First-principles data

| compound | space group | method | remark | electron band mass [m_e] |
|---|---|---|---|---|
| TiSi2C3 | P3m1 | vdW-DF-cx | doubtful | 1.03 |
| Ba2LuO3Br | P4/nmm | HSE06 | - | 0.60 |
| Rb2K2HgP2 | R-3m | r2SCAN | - | 0.31 |
| YLu2ScO6 | P1 | r2SCAN | - | 0.51 |
| ordered Hg0.25Mg0.75Te0.25Se0.75 | Amm2 | PBEsol | - | 0.11 |
| ordered Mg0.5Hg0.5S | C2/m | WC | - | 0.42 |
| ZrSb2O6F2 | P-3m1 | rVV10 | - | 0.43 |
| In4P3As | P3m1 | r2SCAN | - | 0.06 |
| AgBiF4 | P4/mmm | PBEsol | - | 0.48 |
| Mg2CuGaTe4 | I-42m | PBEsol | doubtful | 0.11 |
| Al2Ge2O7 | C2/m | r2SCAN | - | 0.36 |
| Y2Se3 | C2/m | LDA | doubtful | 0.33 |
| SrMg4SO4 | C2/m | mTASK | - | 0.39 |
| ordered AlP0.75As0.25 | Pmm2 | r2SCAN | - | 0.31 |
| Ba4BiTe2I | I4/mmm | TPSS | doubtful | 0.33 |
| ordered CsMgP0.5As0.5 | P4mm | r2SCAN | - | 0.44 |
| AgIn2AlF6 | Fm-3m | LAK | - | 0.54 |
| PbMgSnTe3 | Imm2 | r2SCAN | - | 0.22 |
| ordered Hg0.75Zn0.25Te | I-42m | HSE06 | - | 0.03 |
| RbZnSbI6 | P312 | r2SCAN | - | 1.41 |
| BaSrS2O8 | P-3m1 | r2SCAN | - | 0.68 |
| CaAs2O6 | C2/m | HSE06 | - | 0.50 |
| Rb4HClBr2 | P2/m | r²SCAN+D4 | doubtful | 1.38 |
| Cd7S4Se3 | R3m | AK13 | - | 0.24 |
| Cs2MgSiS4 | I-42m | r2SCAN | - | 0.35 |
| Ag2ScF5 | Immm | LDA | - | 0.61 |
| ordered CuIn0.5Ga0.5Se1.5S0.5 | Cm | HSE06 | - | 0.11 |
| ordered In0.25Al0.75P0.5Sb0.25As0.25 | Cm | PBEsol | - | 0.24 |
| Ga4B3As7 | R3m | HSE06 | - | 0.16 |
| Cu2In2S3Te | C2 | mBJ | - | 0.14 |
| Cs2AuBr | P4/mmm | r2SCAN | - | 0.35 |
| Pb2HfGeN4 | Cm | HSE06 | - | 0.50 |